Computed values

tetragonal WRuIr2 [I-4m2, #119] / hybrid DFT (HSE06) / lowest optical-branch frequency at the BZ center (negative for an imaginary mode): 100.3 cm-1